First-principles data

At the sX-LDA level, a sheet of Mo2Te2SeS (remark: doubtful) shows an ionization potential of 5.60 eV. At the WC level, a (010) slab of monoclinic ordered CuTe0.5Se1.5 (Cc, #9) (17.1 Å film) shows an ionization potential of 4.79 eV. According to BEEF-vdW, a (100) slab of tetragonal Cd2Hg2Te5Zn (I-4m2, #119) (9.1 Å film) has an ionization potential of 5.27 eV. According to DFT-r2SCAN, a (001) slab of monoclinic FrGaS2 (C2/c, #15) (8.2 Å film) has an ionization potential of 5.48 eV. At the EV93 level, As substituting for Sb (5-fold site) in a sheet of InSb2S4F (1 in 8) (remark: doubtful) shows an ionization potential of 5.62 eV. According to DFT-r2SCAN, the (100) surface of tetragonal CsAuBr3 perovskite (I4/mmm) (7.6 Å film) has an ionization potential of 6.67 eV. At the EV93 level, a (010) slab of orthorhombic OSn (P212121, #19) (5.4 Å film) shows an ionization potential of 4.79 eV. In the lab, OSn (P4/nmm) shows an ionisation energy of 4.65 eV (film, p-type, measured in air, photoelectron spectroscopy in air). At the DFT-r2SCAN level, a (100) surface slab of AgGaS4Zn2 (about 11 Å thick ({110} on the underlying tetragonal axes), with Te for the outermost S) shows an ionization potential of 5.59 eV.